[hybrid DFT (HSE06)] LiRuO3 (space group R-3c), (11-20) surface, 10.1 Å film: work function = 5.72 eV
[hybrid DFT (HSE06)] Mg6MnGa2, thin (10-10)-oriented layer, about 14 Å thick (on the ordered crystal's own axes), with Al for the outermost Ga (remark: doubtful): work function = 3.91 eV
[vdW-DF2] Sc3Zr (space group P4/mmm), (110) surface, 4.5 Å film: work function = 3.44 eV
[DFT-LDA] stannite copper iron tin sulfide, (100) surface, 10.8 Å film (remark: not the ground state): work function = 5.29 eV
[DFT (PBEsol)] Ca2LaZn3 (space group P4/mmm), (101) surface, 10.3 Å film: work function = 3.10 eV
[DFT (PBEsol)] La4Ag2O (space group I4/mmm), (100) surface, 12.4 Å film: work function = 2.63 eV
[HISS] Y5NiAu4 (space group P4/mmm), (110) surface, 5.0 Å film: work function = 3.27 eV
[DFT (PBEsol)] AgCu (space group Cmmm), (001) surface, 12.4 Å film: work function = 4.27 eV
[r2SCAN+SOC] Pt2PdGe4 (space group R-3m), (10-11) surface, 10.2 Å film: work function = 4.76 eV
[hybrid DFT (HSE06)] Pt2Pd3Zn2, thin (100)-oriented layer, about 13 Å thick (on the ordered crystal's own axes): work function = 4.76 eV
[DFT (r2SCAN)] Ti3Ir2Ge3 (space group P-62m), (10-10) surface, 12.2 Å film: work function = 4.63 eV
[vdW-DF-cx] SrPd2Si2, thin (100)-oriented layer, about 8 Å thick, with Pt for the outermost Pd: work function = 3.58 eV
[optB86b-vdW] LiInF3 (space group P-1), (110) surface, 8.8 Å film: work function = 5.38 eV
[DFT-LDA] TaAu5 (space group C2/m), (100) surface, 6.0 Å film: work function = 4.68 eV
[DFT (r2SCAN)] Pt3Cu (space group R-3m), (10-10) surface, 4.7 Å film: work function = 5.66 eV
[DFT (PBEsol)] YPtAg (space group Cmcm), (010) surface, 4.8 Å film: work function = 2.58 eV
[DFT-LDA] Au6GeBi2 (space group P-3m1), (10-10) surface, 10.1 Å film: work function = 4.93 eV
[N12] Ti3Mo2 (space group R-3m), (0001) surface, 4.6 Å film: work function = 3.36 eV
[GAM] CoPt2 (space group I4/mmm), (110) surface, 7.6 Å film: work function = 4.96 eV
[hybrid DFT (HSE06)] HfAuAl (space group P-62m), (10-10) surface, 17.5 Å film: work function = 3.98 eV
[DFT (r2SCAN)] CeRuAsO (space group P4/nmm), (101) surface, 10.8 Å film: work function = 4.14 eV
[hybrid DFT (HSE06)] Mg3PdGa2Al3 (space group P-62m), (10-10) surface, 17.8 Å film: work function = 4.03 eV
[DFT (r2SCAN)] RhPdAs, (10-10) film, about 11 Å thick (on the ordered crystal's own axes), with Cu for the outermost Pd: work function = 4.66 eV
[DFT (PBEsol)] Ti3Ni3GeSi2 (space group P-62m), (10-10) surface, 21.0 Å film: work function = 3.68 eV